DFT results

Crystal	Space group	Functional	Remark	Volume [Å³ per atom]
AuRhF4	Cmmm	SevenNet-l3i5+D3(BJ) (machine-learned potential)	doubtful: it relaxed to a cell whose proportions differ from the given one's by over 8%	16.3
AlAg2	C2/c, monoclinic	SOGGA11	-	17.4